compound & space group & method & λ at the reflectance dip [nm] & R_min at the reflectivity dip [%] \\
\hline
Ca2MgPt3Ge4 & P-4m2 & r²SCAN & 410 & 29 \\
LaPt2Sn & P63/mmc & r²SCAN & 560 & 32 \\
Cr3Mn & P4/mmm & r²SCAN & 570 & 42 \\
Ir2GeSi & P21/c & r²SCAN & 680 & 36 \\
Ca5Au4Zn & P4/mmm & r²SCAN & 520 & 33 \\
Mg3Al & Pm-3m & r²SCAN & 660 & 82 \\
Sc8P3Te4Se & R-3m & r²SCAN & 450 & 29 \\
TiNbPd & P4/nmm & r²SCAN & 440 & 53 \\